bare Cu(111) versus AlN(0001), with NH2 on three in four of the top Al atoms and NH3 on the rest, initial uptake of HfCl4 with no inhibitor, precursor at 10 Pa
functional: transition-state theory on rev-vdW-DF2//r2SCAN+rVV10 (no better than guessing on published processes)
remark: this method missed its lab check on sticking probabilities; first steps on ideal surfaces, not a film's selectivity; the limits are for a further step that takes 1 s or no time; this approach missed its lab check on selectivity
lower limit of the common logarithm of the Cu(111)-to-AlN uptake-rate ratio at 150 °C: -8.0
lower limit of the common logarithm of the Cu(111)-to-AlN uptake-rate ratio at 250 °C: -8.6
lower limit of the common logarithm of the Cu(111)-to-AlN uptake-rate ratio at 350 °C: -8.9
maximum log10 ratio of uptake rates, Cu(111) over AlN, at 150 °C (upper bound): 0.8
maximum log10 ratio of uptake rates, Cu(111) over AlN, at 250 °C (upper bound): 1.6
maximum log10 ratio of uptake rates, Cu(111) over AlN, at 350 °C (upper bound): 2.1